At the HSE06 ΔSCF on r2SCAN+rVV10 geometries level, a surface In atom (bonded to 5 O, and to Br of the adsorbate; 1.6 Å below the adsorbate-free surface's top heavy atom) beside reacted HBr (split into Br (on In) and H (on O)) on hydroxylated bixbyite In₂O₃(111) substrate with 3.4 × 10¹⁴ bridging OH groups/cm² (surface coverage 0.56 nm⁻²) (remark: its lab check passed, but had no case like this; its calibration, in a metal, may not carry over; other products may be lower) shows an In 3d5/2 core-level binding energy (CLBE, from the surface's pre-adsorption vacuum level, aligned to one measured peak) of 448.89 eV. According to PBEsol ΔSCF on r2SCAN+rVV10 geometries, a surface In atom (bonded to 4 O, and to O of the adsorbate; 0.7 Å below the adsorbate-free surface's top heavy atom) beside the adsorbed product of the step O-In(acac)2* + H2O → O-In(OH)(acac)* + Hacac (earlier: In(acac)3 binds at O-H and loses acac as Hacac) on a-InGaZnO₄ (6.9 OH/nm²) (surface coverage 0.86 nm⁻²) (remark: its lab check passed, but had no case like this; one small patch, and a learned potential made the glass; the surface is metastable, as it has a lower form; its calibration, in a metal, may not carry over; the product may have lower forms) has an In 3d5/2 core-level binding energy (CLBE, from the surface's pre-adsorption vacuum level, aligned to one measured peak) of 448.94 eV.